First-principles data

crystal & system & theory & remark & result \\
\hline
CoSi2 thermal ALD (substrate: Si-terminated CoSi2(111), first pulse: Co(tmeda)Cl2, second pulse: SiH3CH3) & doses: 10 Pa for 2 s then 100 Pa for 10 s, with 5 s purges, tmeda: tetramethylethylenediamine & a mean-field microkinetic model on rev-vdW-DF2 (worse than guessing on published processes) & this model missed its lab check; growth from the precursor alone may be false; the precursor already loosens a ligand as it lands; the model has no sink for the precursor's carbon, so any that stays limits growth; some by-products' volatility is assumed; saturation is unsure, as dense layers rebuild the surface; self-limited growth; the amount may depend on the film's assumed reach & net Co deposition per ALD cycle at 300 °C 13 atoms/nm²; net Si deposition per ALD cycle at 300 °C 26 atoms/nm²; net Co deposition per ALD cycle at 400 °C 16 atoms/nm²; net Si deposition per ALD cycle at 400 °C 33 atoms/nm² \\
thermal ALD of CoSi on Co/Si-terminated CoSi(100) using Co(CO)3(NO) and then SiH2I2 & doses: 10 Pa for 2 s then 100 Pa for 10 s, with 5 s purges & a mean-field microkinetic model on optB88-vdW//rev-vdW-DF2 (worse than guessing on published processes) & this model missed its lab check; growth from the precursor alone may be false; the model has no sink for the precursor's carbon, so any that stays limits growth; some by-products' volatility is assumed; saturation is unsure, as dense layers rebuild the surface; no growth of CoSi, with solid Si3N4 favoured; that may be false, as this functional puts deposition too far uphill & net Co deposition per ALD cycle at 100 °C 0.00 atoms/nm²; net Si deposition per ALD cycle at 100 °C 0.00 atoms/nm² \\